DFT results

r²SCAN on r²SCAN+rVV10 geometries gives an O atom (bonded to C and Hf; accepting an H bond from O; one of 3 alike) of intact adsorbed Hf(OMe)4 on hydroxylated α-Al<sub>2</sub>O<sub>3</sub>(0001) (15.3 bridging OH/nm²) (coverage 0.73 per nm²) an initial-state Bader charge of O (no core hole) of -1.23 e, a q<sub>Bader</sub>(O) with the core hole (hole charge included) of -0.71 e, a ΔN<sub>Bader</sub> of the adsorbate (core-hole state minus ground state, overestimates charge transfer) of 0.14 and an initial-state ΔBE(O 1s) range across like atoms (max − min) of 0.17 eV.
r²SCAN+rVV10 with HSE06 band edges predicts that Sb on S's site in 3R-MoS2 [R3m] (on the 3a site with 3 Mo neighbours at a mean 2.40 Å, in the growth that favours it most, with chemical potentials relative to the elements of -0.04 eV for Sb and -1.44 eV for S) (remark: not converged with the cell's size; not checked against measurements) has a formation energy E<sub>f</sub> of the defect with charge -1 for a Fermi level at the top of the valence band of 1.35 eV and a defect formation energy with E<sub>F</sub> halfway between the VBM and CBM of 0.63 eV.
rev-vdW-DF2//r²SCAN+rVV10 predicts that the reaction Ga (adatom) + Si (top layer) → Ga (top layer) + Si (adatom) (an adatom's exchange into the top layer) on unpassivated, adsorbate-free Si(001) surface, 2×1 (2.36 nm² cell) (remark: not checked against measurements; a bare dimer is flat rather than buckled in some state) has a reaction energy ΔE of 0.68 eV and a reaction energy for forming the product at the most favourable site found of 0.25 eV.
r²SCAN on r²SCAN+rVV10 geometries gives an isolated slab with 6 metal-atom layers built from bulk ferroelectric Pca21 ZrO<sub>2</sub> in the (001) orientation (polar axis c, with 1 × (F⁻ added on the positive face and H⁺ added on the negative face) per 27 Å² cell) (remark: not checked against measurements) a surface energy σ (mean of both faces, relative to the crystal and free HF at 0 K) of 1.13 J m⁻², a total energy referenced to the bulk monoclinic (P21/c) crystal and isolated HF molecules at T = 0 K of 363.5 meV per cation and a bulk energy difference ΔE, parent phase minus monoclinic (P21/c) phase of 50.0 meV per cation.
r2SCAN predicts that Ca on Hf's site next to Si on Hf's site in monoclinic HfO2 [P21/c] (charge -2, C1 symmetry, atom: the defect's Si, with 4 O as neighbours) (remark: the structure may be metastable in r2SCAN) has an Einstein frequency along the stiffest axis (all other atoms fixed) of 638 1/cm, a second-highest vibrational wavenumber from the single-atom partial Hessian (all other atoms frozen) of 602 1/cm and a single-atom vibrational frequency in the softest direction with all other atoms frozen of 545 1/cm.
r²SCAN on r²SCAN+rVV10 geometries predicts that a Hf atom (bonded to 4 Br, and to 2 O of the surface) of intact adsorbed HfBr4 on Mo(110)-(2×1) with 0.5 ML of O in threefold hollow sites (coverage 0.89 per nm²) (remark: partly dissociated, with a bond stretched by over 18%) has an initial-state Bader charge of Hf (no core hole) of 2.26 e, a q<sub>Bader</sub>(Hf) with the core hole (hole charge included) of 2.04 e and a ΔN<sub>Bader</sub> of the adsorbate (core-hole state minus ground state, overestimates charge transfer) of 1.00.
optB88-vdW//rev-vdW-DF2 predicts that the decomposition of surface-bound NH<sub>2</sub>N to surface-bound NH<sub>2</sub> and nitrogen adatom on Rh(111) (remark: the same calculation in rev-vdW-DF2 missed its lab check) has an activation energy (E<sub>a</sub>) relative to the adsorbed reactant state of 0.77 eV.
B2GP-PLYP-D3(BJ)//ωB97X-D3(BJ) gives the gas-phase dissociative ionization e⁻ + TiH(NHMe)3 → Ti(NHMe)3 + H⁺ + 2 e⁻ (remark: not checked against measurements) an E<sub>th</sub> (thermochemical, 0 K) of 16.38 eV.